Computed values

When Sr2CuAlO5 (space group Ima2) is calculated with r2SCAN, the cell volume per atom is 12.9 Å³/atom.